DFT results

Formula; Case; Functional; Remark; Result
interstitial O near the interface of amorphous HfO2 on amorphous In2O3; 1.1 Å into the amorphous In2O3 from interface 2, bonded to 2 In + 1 O at charge +2, bonded to 1 Hf + 3 In at charge -2; DFT-HSE06; "one site in one model; the defect moves or rebonds away from this site; this method missed its lab check"; isotropic O-17 hyperfine coupling constant of the atom with the largest spin density, charge state -1 -78.4 MHz
interstitial-type O defect near the boundary of non-crystalline HfO2 on non-crystalline InGaZn4O7; d = 0.3 Å from interface 2 into the a-HfO2, bonded to 1 O (charge +2), bonded to 1 Hf, 1 In and 1 Zn (charge -2); DFT-HSE06; "one site in one model; its depth differs with its charge; this method missed its lab check"; isotropic O-17 hyperfine coupling constant of the atom with the largest spin density, charge state +1 -49.2 MHz
Ga replacing Si near the interface of SiO2 on the polar GaN surfaces; 5.9 Å into amorphous SiO2 from interface 1 (Ga face, (0001), of GaN), site bonded to 4 O; DFT-HSE06; "one site in one model; this method missed its lab check"; isotropic O-17 hyperfine coupling constant of the atom with the largest spin density, charge state 0 -43.0 MHz
oxygen interstitial near the interface between orthorhombic HfO2(100) and amorphous SiO2; host a-SiO2, depth from interface 1: 1.2 Å, bonded neighbors: 2 O at q = +2, 1 Hf and 1 Si at q = -2; DFT-HSE06; "one site in one model; this method missed its lab check"; isotropic O-17 hyperfine coupling constant of the atom with the largest spin density, charge state -1 -41.9 MHz
oxygen interstitial near the interface between orthorhombic Hf0.5Zr0.5O2(100) and amorphous SiO2; 4.4 Å from interface 1 in a-SiO2, bonded to 2 Si for q = 0 and to 2 Si for q = -2; DFT-HSE06; "one site in one model; the defect moves or rebonds away from this site; this method missed its lab check"; isotropic O-17 hyperfine coupling constant of the atom with the largest spin density, charge state -1 -44.8 MHz
Ga-site Mg with added H close to the a-HfO2/a-InGaZnO4 interface; distance from interface 1 into the amorphous InGaZnO4: 3.1 Å; DFT-HSE06; "one site in one model; this method missed its lab check"; isotropic O-17 hyperfine coupling constant of the atom with the largest spin density, charge state +1 -46.8 MHz
Zn on Si's site near the interface of amorphous SiO2 on amorphous InGaZnO4; 1.1 Å into the amorphous SiO2 from interface 1, at a site bonded to 4 O; DFT-HSE06; "one site in one model; this method missed its lab check"; isotropic O-17 hyperfine coupling constant of the atom with the largest spin density, charge state -1 -50.2 MHz